The point defect Na<sub>Sr</sub> in SrZnF<sub>5</sub> (C2/c, no. 15) (site fraction 1/4) was studied in r²SCAN+D4+SOC (remark: doubtful: it includes the strain energy of another functional's geometry), where its energy of substitution equals 7.29 eV.

The point defect O<sub>N</sub> (5-fold site) in Nb<sub>4</sub>N<sub>5</sub> (I4/m, no. 87) (site fraction 1/20) was studied in DFT-HSE06, where its energy of substitution equals -1.84 eV.

Within DFT-PBEsol, Ti substituting for Ta (next to 6 Al and 6 Ta) in Ta2Al (I41/amd) (1 in 16) is found to have an energy of substitution of -0.36 eV.

Within DFT-HSE06, the point defect Pd<sub>Pt</sub> in half-Heusler YbPtBi (site fraction 1/16) (remark: doubtful: it includes the strain energy of another functional's geometry) is found to have an energy of substitution of 0.07 eV.

Rh substituting for Sn in Sr2SnO4 (Cmce) (1 in 4) was studied in DFT-PBEsol, where its energy of substitution equals 3.19 eV.

Within DFT-r2SCAN, the point defect B<sub>C</sub> in V<sub>3</sub>Al<sub>2</sub>C (P4<sub>1</sub>32, no. 213) (site fraction 1/4) is found to have an energy of substitution of 0.56 eV.

The point defect Al<sub>Sn</sub> in BaAg<sub>2</sub>SnSe<sub>3</sub>Te (P1, no. 1) (site fraction 1/4) was studied in r²SCAN+rVV10 (remark: doubtful: it includes the strain energy of another functional's geometry), where its energy of substitution equals -1.20 eV.

Within DFT-PBEsol, the point defect Mo<sub>Ta</sub> in Ti<sub>3</sub>Ta<sub>2</sub>C<sub>4</sub> (C2/m, no. 12) (site fraction 1/6) is found to have an energy of substitution of 0.71 eV.